Simulation summary

Task: estimate the hybrid DFT (HSE06) result for Nb on Hf's site next to Y on Hf's site in monoclinic HfO2 (P21/c) (charge -1, spin 1/2, about C1 symmetry, nucleus: Nb with 7 O at 2.00 to 2.26 Å, part of the defect and with the most spin) (remark: not checked against measurements).
Answer: ⁹³Nb quadrupolar coupling constant (CQ) -116 MHz and electric field gradient asymmetry parameter 0.88

Task: estimate the r2SCAN+rVV10 result for the band of the O-H stretch of weakly hydrogen-bonded OH bonded to Hf and Si (one mode per cell) at the reacting site after the step O-Hf(OMe)3* + H2S → O-Hf(OMe)2(SH)* + MeOH (earlier: Hf(OMe)4 monomer binds at O-H and loses OMe as MeOH) on α-cristobalite SiO2(101) surface with 4.9 single silanol groups per nm² (cell area 1.6 nm²) (remark: such values missed their lab check in r2SCAN+rVV10; the product may have lower forms; rough for a hydrogen-bonded group).
Answer: anharmonic wavenumber estimated from a Morse potential 3419 cm^-1

Q: What does HSE06 ΔSCF on r2SCAN+rVV10 geometries give for a C atom (in C6H18N3Sn; bonded to 3 H and N; one of 6 alike) of the adsorbed product of the step O-H* + Sn(NMe2)4 → O-Sn(NMe2)3* + HNMe2 on (OH + H)/Si(100)-(2×1) (one pair per dimer, all OH on one side of the row) (0.85 nm⁻² coverage) (remark: not checked against measurements; the surface is metastable, as it has a lower form; the product may have lower forms)?
A: The C 1s BE shift vs. C bonded to 3 H and N in Sn(NMe2)4(g) is -0.31 eV.

Q: What does RPBE give for migration of the In_{Nb}–v_{Nb} pair in body-centered cubic Nb (path: the lowest for long-range travel) (remark: a rival form or path lies close; the same calculation in PBEsol missed its lab check)?
A: The volume of migration, defined as +∂Em/∂p is 0.1 Å^3, the strain derivative of the migration barrier for biaxial strain in the (110) plane (tensile positive), minimum over orientations is -74 meV/%, the biaxial strain sensitivity of the activation energy for migration, (110) plane, tension positive, signed maximum over orientations is 46 meV/%, the minimum strain derivative of the migration barrier over orientations, uniaxial stress along [100] (tensile strain positive) is -13 meV/% and the maximum strain derivative of the migration barrier over orientations, uniaxial stress along [100] (tensile strain positive) is 6 meV/%.

Q: What does optB88-vdW//rev-vdW-DF2 give for the reaction Rh(acac)(cod)* → Rh(CH3C(O)CHC(CH2)O)(cod)* + H* on Rh(111) precovered with 10.2 Si per nm² (1.57 nm² cell, acac: acetylacetonate, cod: 1,5-cyclooctadiene) (remark: the same calculation in rev-vdW-DF2 missed its lab check on clean surfaces' barriers; it binds differently on the clean surface)?
A: The change in transition-state energy from the clean surface, with both energies relative to the gas is -0.33 eV.

Task: estimate the PBEsol on HSE06 geometries result for the model's 49 O atoms bonded to three Al in the amorphous Al2O3 in a stack of a-Al2O3/a-InGa3Zn2O8 stack (remark: atoms' shifts narrowly missed their lab check; one small model of the interface).
Answer: ⟨ΔEB⟩ of O 1s (initial state, zero at the mean line inside the amorphous Al2O3) 0.06 eV, min ΔEB(O 1s, initial state) relative to the amorphous Al2O3 interior mean -0.89 eV and maximum initial-state O 1s core-level shift relative to the mean line inside the amorphous Al2O3 0.69 eV

Task: estimate the DFT (r2SCAN) result for the 24 Ga atoms in amorphous In-Ga-Zn oxide (In:Ga:Zn = 3:2:1) (defect-free, quenched sample 6) (remark: not checked against measurements; a learned potential made the glass).
Answer: initial-state Ga 1s core-level shift (CLS) from the mean binding energy of all Ga sites, averaged over the 18 with 4 O nearest neighbours 0.03 eV and initial-state Ga 1s core-level shift (CLS) from the mean binding energy of all Ga sites, averaged over the 5 with 5 O nearest neighbours -0.05 eV

Task: estimate the PBEsol on HSE06 geometries result for substitutional Al on the Ga site next to substitutional Mg on the Ga site in beta-Ga2O3 (q = 0, S = 1/2, 6-fold and 6-fold coordinated Ga sites with mean O–Ga distances of 2.00 and 2.00 Å, approximate C1 symmetry).
Answer: net unpaired spin on all aluminum atoms combined -0.01 electrons, net unpaired spin on all gallium atoms combined -0.01 electrons, net unpaired spin on all magnesium atoms combined 0.00 electrons and net unpaired spin on all oxygen atoms combined 1.02 electrons

Q: What does B3LYP-D4/C-PCM with 12 explicit outer waters give for aqueous [Cd(C5H7O2)(OH)(H2O)3] (octahedral, singlet, ligand bound by 2 carbonyl O; ligand, in any protonation state: acetylacetonate)?
A: The average Cd–O_carbonyl distance is 2.303 angstrom, the average Cd–OH bond length is 2.189 angstrom, the ⟨r(Cd–OH2)⟩ is 2.430 angstrom, the count of donated hydrogen bonds to outer-sphere water is 7 and the number of H-bonds accepted from outer-shell waters is 6.

Q: What does optB86b-vdW on r2SCAN geometries give for Ga migration by the vacancy mechanism in Ti2N (P42/mnm) (on Ti's site, paired with a vacancy of Ti) (remark: not checked against measurements; the host rearranges differently round the pair and the lone vacancy)?
A: The solute–vacancy binding energy (positive = attractive) is 0.48 eV.

Task: estimate the hybrid DFT (HSE06) result for substitutional N on the O site next to substitutional P on the Si site in HfSiO4 (#141) (charge -1, spin 1/2, about C1 symmetry, nucleus: Hf with 8 O at 2.17 to 2.30 Å, with the most spin) (remark: hardly checked against measurements for such a metal; this charge is never the stable one; the orbital term is left out, and may be large; the isotropic part lacks core polarization).
Answer: isotropic hyperfine coupling constant of ¹⁷⁷Hf -139 MHz and axial part (A∥ − A_iso)/2 of the ¹⁷⁷Hf hyperfine tensor -19.5 MHz

Task: estimate the HSE06 ΔSCF on r2SCAN+rVV10 geometries result for a C atom (bonded to 3 H and C) of intact adsorbed EtSH on bare 4H-SiC(11-20) (0.93 nm⁻² coverage) (remark: its lab check passed, but had no case like this; at best metastable, as a reacted form is lower).
Answer: C 1s BE (vs. E_vac of the adsorbate-free surface, one-point calibration to experiment) 290.70 eV and ΔEB(C 1s) relative to the substrate line 2.80 eV

Q: What does vdW-DF2 give for RuCp2 adsorbed on bare WC(0001), ending in W (molecular adsorption, coverage 1.14 nm⁻²) (remark: the same calculation in r2SCAN+rVV10 missed its lab check; partly dissociated, with a bond stretched by over 18%)?
A: The Ead (negative values indicate attraction to the surface) is -1.59 eV.

Task: estimate the r2SCAN on HSE06 geometries result for substitutional Be on the Al site next to a missing Al atom in wurtzite AlN (#186) (charge -1, spin 3/2, about Cs symmetry, nucleus: N with 3 Al at 1.85 to 1.86 Å, 3.47 Å from the atom with the most spin, mean of 2 alike) (remark: a state with opposed spins is lower; the ground state is unsure).
Answer: ¹⁴N quadrupole coupling constant e²qQ/h 3.48 MHz and atomic spin population (Voronoi partitioning) 0.541 electrons

Task: estimate the DFT (r2SCAN) result for an O atom (bonded to 1 In and 2 Ga; 3.41 Å from the defect) at interstitial H (charge -1; as a hydroxyl; nearest metals Zn at 2.3 Å, Zn at 2.4 Å, Ga at 2.6 Å, Zn at 2.8 Å and Ga at 3.1 Å) in a-InGaZnO (In:Ga:Zn = 1:2:1) (remark: such values missed their lab check; a learned potential made the glass; metals trap two of the electrons, and in HSE06 such forms are almost never as stable as charge +1).
Answer: ¹⁷O quadrupolar coupling constant C_Q 6.07 MHz and quadrupolar asymmetry parameter ηQ 0.59

Task: estimate the HSE06 on r2SCAN geometries result for an O atom (bonded to 3 In and 1 Ga; 3.27 Å from the defect) at an O vacancy holding one H (charge -1; as H on metal; the missing O was bonded to 4 In; nearest metals In at 1.7 Å, In at 2.3 Å, In at 2.4 Å, In at 2.7 Å and In at 3.2 Å) in amorphous ternary oxide containing indium and gallium in a mole ratio of 3 to 1 (remark: such values missed their lab check; a learned potential made the glass; it may ionize in a larger cell; metals trap two of the electrons, and in HSE06 such forms are almost never as stable as charge +1).
Answer: ¹⁷O quadrupolar coupling constant C_Q -3.44 MHz

Q: What does G0W0@ωB97X-D3(BJ)//ωB97X-D3(BJ) give for gaseous Hdmpd (name: 2,4-dimethyl-1,3-pentadiene) (remark: not checked against measurements)?
A: The IE of occupied level 13, numbered from the top with degenerate levels merged is 22.0 eV, the IE of occupied level 14, numbered from the top with degenerate levels merged is 22.5 eV, the IE of occupied level 15, numbered from the top with degenerate levels merged is 24.7 eV and the IE of occupied level 16, numbered from the top with degenerate levels merged is 25.8 eV.

Task: estimate the DFT (r2SCAN) result for the Ti-N pair (Ti on Al's site and interstitial N) in Al2Cu (#140) (θ-phase, 96 lattice sites per supercell, pair distance 3.99 Å, sharing no host neighbours, N sitting next to 4 Al atoms).
Answer: change in relaxation volume upon pair formation 0.5 Å^3, maximum displacement d_max of the host atoms 0.17 angstrom, net Bader charge of titanium 1.10 e, minimum Ti-Cu distance 2.61 angstrom, displacement of Ti from the ideal lattice site 0.13 angstrom and net Bader charge of nitrogen -2.42 e

Task: estimate the HISS result for a V_O defect in the vicinity of the interface between HfO2/SiO2 and Si0.75Ge0.25(001) coherently strained to Si (0.3 Å into the Si0.75Ge0.25 from interface 1, the upper (001) face of Si0.75Ge0.25 against SiO2, total charge 0, reaction: Si-Si + H2O → Si-OH + H-Si) (remark: one path at one site in one model; the molecule starts bonded to another atom; not checked against measurements).
Answer: initial-state energy, EIS, with the lone neutral site and H2O in the gas phase as the energy zero -1.58 eV

Task: estimate the hybrid DFT (HSE06) result for substitutional Hf on the Zr site next to substitutional Ti on the Zr site in baddeleyite (ZrO2) (charge -1, spin 1/2, about C1 symmetry, nucleus: O with 1 Ti at 2.03 Å and 2 Zr at 2.04 to 2.11 Å, 2.03 Å from the atom with the most spin).
Answer: site-projected net spin of p character (PAW sphere) -0.003 electrons

Q: What does DFT (r2SCAN) give for a N_Si substituent at a Si dangling-bond site with three C back-bonds near the SiO2/4H-SiC(11-20) interface (0.8 Å into the 4H-SiC from interface 2) (remark: one site in one model; shallow levels aren't counted)?
A: The equilibrium defect charge at EF − EV = 0, referenced to the 4H-SiC valence band is 1 e and the stable charge state at the CBM of 4H-SiC is 0.00 e.

Task: estimate the r2SCAN-D4//ωB97X-D3(BJ) result for the gas-phase oxidative addition Ru(CO)4 + PH3 → RuH(PH2)(CO)4 (remark: the same calculation in ωB97M-V missed its lab check on transition metals' reaction enthalpies).
Answer: heat of reaction ΔH at 298 K -114.3 kJ/mol

Task: estimate the rev-vdW-DF2 on r2SCAN+rVV10 geometries result for the reaction Si-O + CH3OH → Si-OCH3 + H-O of one molecule with one Si-O bond in SiO2 (amorphous, Si:OH = 6:1, model formula Si36O75H6) (a single typical 1.61 Å bond between the attacked Si (bound to 4 O) and the leaving O (bound to 2 Si, bond angle 156°)) (remark: the same calculation in r2SCAN+rVV10 missed its lab check on reaction energies; the glass is a bond-switching model).
Answer: ΔEr with respect to the isolated gas molecule and the empty glass host (exothermic if < 0) 0.63 eV

Q: What does DFT (r2SCAN) give for substitutional Mg on the Ga site next to interstitial F in α-GaN (charge 0, Cs symmetry, local vibrational mode: the highest of 6, mainly a stretch of N-F)?
A: The vibrational frequency in the harmonic approximation is 806 cm^-1, the vibrational frequency in the harmonic approximation with magnesium-26 rather than magnesium-24 in the defect center is 805 cm^-1 and the ν̃_harm (¹⁴N → ¹⁵N at an N 1.50 Å from the defect F) is 796 cm^-1.

Q: What does r2SCAN ΔSCF on HSE06 geometries give for a Si atom (bonded to 2 N at 1.84 to 1.85 Å and 2 Si at 2.35 to 2.54 Å; 1.5 Å from the defect's centre; 1.4 Å into the amorphous Si4O5N2 from the interface) at an N vacancy (charge +1; 1.6 Å into the amorphous Si4O5N2 from the interface) in a stack of Si4O5N2-covered Si(001) (remark: atoms' shifts narrowly missed their lab check; one small model of the interface; the frozen core made Si's shifts 12% too large in test molecules; includes this model's interface dipole)?
A: The ΔBE(Si 2p) vs. the interior mean of defect-free Si is 2.55 eV.

Q: What does r2SCAN + transition-state theory with a kT/h prefactor give for a Si dangling bond (backed by three Si) near the interface of HfSiO4 on Si(001) (0.6 Å into the Si from interface 1, the upper (001) face of Si against HfSiO4, total charge 0, reaction: Si-H + HCl → Si-Cl + H2) (remark: one path at one site in one model; not checked against measurements)?
A: The log10 kf (kf in s⁻¹, ZPE-corrected) at 125 °C is 8.4, the log10 kf (kf in s⁻¹, ZPE-corrected) at 400 °C is 10.5, the log10 kr (s⁻¹, ZPE-corrected, T = 125 °C) is -2.1 and the log10 kr (s⁻¹, ZPE-corrected, T = 400 °C) is 4.2.

Task: estimate the DFT (r2SCAN) result for vacancy-assisted Pd migration in ZrSi2 (#63) (on Zr's site, paired with a Zr vacancy, axes c < a < b) (remark: not checked against measurements).
Answer: solute–vacancy binding energy (positive = attractive) -0.15 eV

Task: estimate the DFT (r2SCAN) result for an O atom (bonded to 1 In and 2 Ga; 1.79 Å from the defect) at interstitial H (charge +1; as a hydroxyl; nearest metals In at 2.4 Å, In at 2.4 Å, In at 2.7 Å, Ga at 2.7 Å and Ga at 2.9 Å) in amorphous ternary oxide containing indium and gallium in a mole ratio of 2 to 1 (remark: not checked against measurements; a learned potential made the glass; without the cell's charged background, about 0.2 eV higher per unit of positive charge; with the core hole its sign may differ).
Answer: initial-state O 1s binding energy relative to the average for oxygen in the defect-free film -0.19 eV and initial-state chemical shift of the O 1s XPS binding energy from the same atom's defect-free value 0.18 eV

Task: estimate the DFT (r2SCAN) result for an In atom (bonded to 6 O; 3.06 Å from the defect) at interstitial H (charge -1; as H on metal; nearest metals In at 1.8 Å, In at 2.6 Å, In at 2.9 Å, In at 3.0 Å and In at 3.1 Å) in a-InGaZnO (In:Ga:Zn = 10:1:1) (remark: such values missed their lab check, which had only other elements; a learned potential made the glass; the structure isn't a minimum in HSE06; usually not the lowest form at this charge).
Answer: QCC C_Q for In-115 360 MHz and quadrupolar asymmetry parameter ηQ 0.88

Task: estimate the RPBE//rev-vdW-DF2 result for TaCl adsorbed on Si-terminated TaSi2(10-12) precovered with 15.7 Si per nm² (1.53 nm² cell) (remark: the same calculation in rev-vdW-DF2 missed its lab check on clean surfaces; an adsorbed state may be short-lived; the layer has a lower arrangement that the search missed; the layer is metastable).
Answer: formation energy, ΔE_form, using solid Ta, HCl gas and H2 gas as references -1.98 eV

Task: estimate the ωB97M-V/C-PCM//B3LYP-D4 result for the breaking of the Si–F bond in Si(OH)3-F by aqueous OH⁻ (1 M etchant, 6 more waters treated explicitly, associative channel) (remark: this method missed its lab check; the change with temperature is unreliable).
Answer: decadic logarithm of the Eyring–Polanyi rate per bond in s⁻¹ at 80 °C with etchant at 1 mol dm⁻³ 4.7

Q: What does rev-vdW-DF2//r2SCAN+rVV10 give for the etch step *MoCl + *Cl → MoCl2(g) (the Mo is an adatom, and takes Cl from the terrace) on Mo(110) with a terrace Cl density of 3.6 per nm² (1.12 nm² surface cell) (remark: not checked against measurements)?
A: The reaction energy with the adsorbed products as the final state is -0.23 eV.